DFT results

crystal  space group  theory  bulk modulus B$_0$ [GPa]
chalcopyrite ZnSnAs$_2$  -  WC  66
ordered Mg$_{0.25}$Cd$_{0.75}$O  P3m1  r2SCAN  109